First-principles data

Task: estimate the DFT (PBEsol) result for Au2ZnGeTe2Se2 [P1] (remark: doubtful).
Answer: conduction-band effective mass 0.27 mₑ

Task: estimate the DFT (r2SCAN) result for ordered Mg0.25Cd0.5Zn0.25Te [P-42m].
Answer: theoretical minimum direct band gap 1.670 eV

Q: What does DFT (r2SCAN) give for PdNi2Sn4 [R-3m] (under 12 GPa pressure)?
A: The lowest Γ-point phonon frequency excluding acoustic modes (imaginary reported as negative) is 95.66 cm-1.

Q: What does DFT (r2SCAN) give for ScPd5As [P4/mmm]?
A: The V/N is 16.0 A^3/atom.

Q: What does WC give for YMoGe [P4/nmm]?
A: The magnetization M is 0.04 μB/atom.

Q: What does PET-OMAD-S+D3(BJ) (machine-learned potential) give for InGeBiS [P3m1]?
A: The heat of formation is -0.17 eV per atom.

Q: What does SG4 give for ZrRuAuZn [Pmmm]?
A: The heat of formation is -0.36 eV per atom.

Task: estimate the SevenNet-l3i5 (machine-learned potential) result for WRu3Ge4 [R3].
Answer: elastic stiffness coefficient c44 42.11 GPa, νH 0.329, longitudinal sound speed in the polycrystalline material 4.455 km s⁻¹, polycrystalline shear wave velocity 2.249 km s⁻¹ and Debye characteristic temperature from elastic data 304.4 K